## MgCd2F6 (P-31m)
mTASK results
m_h* (harmonic average over directions): 1.969 m_0

## BiSbOTe2 (Cmc21)
r²SCAN results
formation energy from the elements: -0.42 eV atom⁻¹